Formula & Space group & Method & Density of states within about 0.2 eV of the Fermi level [states/eV per atom] \\
\hline
Si$_2$Te & Cmcm & rVV10 & 0.171 \\